DFT results

O6 Os2 Sc1 in P2_1/m by r2SCAN -> mean atomic volume 11 Å^3/atom
F6 Mn1 Pd1 in Fm-3m by PBE -> E_f -1.9 eV atom⁻¹
YbUO2N in Pnma by r2SCAN (remark: the magnetic order is undecided) -> maximum atomic magnetic moment μ_max 1.00 Bohr magnetons, μ_0M_s 0.16 T, magnitude of the spin polarization at the Fermi level 100 %, min(E_non-FM) − EFM 0.0 meV per magnetic atom
Mg2 P2 Zn1 in P3m1, start: r²SCAN by GW (G₀W₀@r2SCAN) -> theoretical band gap 1.9 eV
Ca1 Li1 Mg1 N3 Si1 in C2/m by r2SCAN -> mean atomic volume 12 Å^3/atom
As2 Ni1 Rb1 Ta1 in I-4m2 by r2SCAN+rVV10 -> magnetization M 0.0 μB/atom
KTl3(CO3)Cl2 in Pm by r2SCAN+rVV10 -> E_f -1.4 eV atom⁻¹
Cu2 Mg3 S4 in R-3m by r2SCAN -> E_f -1.2 eV atom⁻¹